| formula | symmetry | case | method | remark | result |
|---|---|---|---|---|---|
| MgGa₂SnN₄ | Pmm2 | - | DFT-LDA | - | θD from the mean sound velocity 535.2 K |
| Al3AsSb2 | I-4m2 | -2.4% biaxial strain in the (001) plane | r2SCAN meta-GGA | - | average volume per atom 26.5 Å3/atom |
| Ba₂BiI | R3̄m | - | r2SCAN meta-GGA | - | E_f -1.65 eV atom⁻¹ |
| MgCuIn | I4mm | - | r2SCAN+rVV10 | doubtful: it includes the strain energy of another functional's geometry | E_f -0.01 eV atom⁻¹ |
| ordered AuIn₀.₇₅Ga₀.₂₅O₂ | P3̄m1 | - | r2SCAN meta-GGA | - | average volume per atom 14.1 Å3/atom |
| PdSn₂ | Fm3̄m | - | GGA-PBEsol | without LO-TO splitting | highest optical phonon frequency at Γ 142 1/cm |
| Hf2GeS4Se2 | Cm | -0.5% uniaxial strain along [010] | rVV10 | without LO-TO splitting | highest optical phonon frequency at Γ 341 1/cm |
| RbKS₅ | Cm | - | HSE06 hybrid DFT | - | calculated minimum direct band gap 2.638 eV |
| Rb₃TaSe₂Po₂ | Fmm2 | - | r2SCAN meta-GGA | - | directional harmonic mean hole mass ⟨1/mh*⟩⁻¹ 0.860 m0 |
| ZrTaRh2 | P4/mmm | - | optB88-vdW | - | E_f -0.59 eV atom⁻¹ |
| Cs₃La₃S₃Te₂Se | Cm | - | GGA-PBEsol | - | calculated Eg 1.75 eV |
| D03 Ta3W | Fm-3m | - | SOGGA | - | lowest ω_opt(Γ) (< 0 if imaginary) 151.7 1/cm |
| ZnInGaSnN4 | Pm | - | GGA-PBEsol | without LO-TO splitting | highest optical phonon frequency at Γ 655 1/cm |
| SrMg2Bi2 | I4/mmm | -2% biaxial strain in the (001) plane | GGA-PBEsol | - | average volume per atom 29.5 Å3/atom |
| TiBiTe₂ | P6̄m2 | - | TM | - | average volume per atom 28.2 Å3/atom |
| Ba₂AgAu₄As₃ | P4̄m2 | cell parameters taken from Ba₂AgAu₄Sb₃ | rSCAN | - | calculated Eg 0.00 eV |